ZrSnTe4 (Cmc21), sheet, 1 layer by r2SCAN+rVV10 -> IP 4.89 eV
MgV₂O₂F₈ (C2/m, no. 12), two-dimensional (2D) nanosheet, 1-layer-thick film by HISS -> IP 12.00 eV
Cs2PoCl2Br4 (I4/mmm), (101) surface, 6.3 Å film by PBEsol -> IP 6.42 eV
KLiTlSb (R3m, no. 160), (112̄0) slab, d_slab = 4.7 Å by HSE12 -> IP 4.03 eV
MgTl2SiTe4 (I-42m), (100) surface, 4.2 Å film by PBEsol -> IP 5.27 eV
Ba₂SrB₂O₆ (C2/m, no. 12), (100) slab, d_slab = 8.5 Å by PBEsol -> IP 4.04 eV
tetragonal zircon BiVO4 (I41/amd), (100) surface, 11.0 Å film by r2SCAN+D3(BJ)-ATM -> IP 7.64 eV
RbI₃ (Pnma, no. 62), (010) slab, d_slab = 13.1 Å by LDA -> IP 6.05 eV
Li₃NbO₄ (I4/mmm, no. 139), (100) slab, d_slab = 6.1 Å by optB88-vdW -> IP 6.49 eV
ZrICl (C2/m, no. 12), two-dimensional (2D) nanosheet, 1-layer-thick film by mBEEF -> IP 4.56 eV
Sr₂TiPtO₆ (I4/m, no. 87), (100) slab, d_slab = 5.5 Å by PBEsol -> IP 4.69 eV
WC-type ZrSe (P6̄m2, no. 187), (112̄0) slab, d_slab = 15.9 Å by MS-PBEl -> IP 3.23 eV
Cs₂HgSnTe₄ (I4̄2m, no. 121), (100) slab, d_slab = 4.5 Å by PBEsol -> IP 5.08 eV
Rh2O3(II)-type Ga₂O₃, (010) slab, d_slab = 7.5 Å by HSE06 -> IP 7.61 eV
K₃CrH₆ (Fm3̄m, no. 225), (110) slab, d_slab = 5.9 Å by BLYP -> IP 2.76 eV
Ca₂RuH₆ (Fm3̄m, no. 225), (111) slab, d_slab = 4.1 Å by HSE06 -> IP 4.60 eV
ordered Sn₀.₅Ge₀.₂₅Si₀.₂₅ (P2₁/m, no. 11), (010) slab, 8.6 Å thick hydrogen-passivated film by r2SCAN -> IP 4.70 eV
SrPtH₄ (Immm, no. 71), (001) slab, d_slab = 14.0 Å by HSEsol -> IP 6.66 eV
Cd5HgTe6 (C2), (100) surface, 20.7 Å film by TM -> IP 5.16 eV
ordered In₀.₈Al₀.₂As (I4̄, no. 82), (100) slab, d_slab = 9.5 Å by r2SCAN+rVV10 -> IP 4.84 eV
Ti₂Sn₃S₄Se₆ (Cm, no. 8), two-dimensional (2D) nanosheet, 1-layer-thick film by r2SCAN-L (remark: doubtful) -> IP 5.97 eV
SnSi₂Ge₃ (C2/m, no. 12), (100) slab, 17.2 Å thick hydrogen-passivated film by HSE06 -> IP 4.73 eV
CsBH₄ (F4̄3m, no. 216), (001) slab, d_slab = 14.4 Å by r2SCAN+rVV10 -> IP 6.70 eV
LaSbO₄ (I4₁/a, no. 88), (001) slab, d_slab = 11.6 Å by optB88-vdW -> IP 7.06 eV
Ba₂SnTe₃ (C2/c, no. 15), (001) slab, d_slab = 13.6 Å by r2SCAN -> IP 4.08 eV
KNa2Sb (Fm-3m), (110) surface, 5.4 Å film by HSE06 -> IP 2.77 eV
W2Mo3S4Se6 (Cm), sheet, 2 layers by HSE06+D3(BJ) (remark: doubtful) -> IP 5.55 eV
BeCdZnTe₃ (P3m1, no. 156), (112̄0) slab, d_slab = 6.4 Å by r2SCAN -> IP 5.59 eV
ordered SnTe₀.₂₅S₁.₇₅ (P3m1, no. 156), two-dimensional (2D) nanosheet, 2 layers thick by SCAN+rVV10 (remark: doubtful) -> IP 6.52 eV
FrKCl₂ (R3̄m, no. 166), (112̄0) slab, d_slab = 4.7 Å by HLE16 -> IP 7.02 eV
ordered Cd₀.₅Zn₀.₅S₀.₇₅Te₀.₂₅ (R3m, no. 160), (112̄0) slab, d_slab = 4.0 Å by HSE06 -> IP 6.51 eV
La2YIn3Te6 (C2/m), (010) surface, 20.0 Å film by BEEF-vdW -> IP 3.91 eV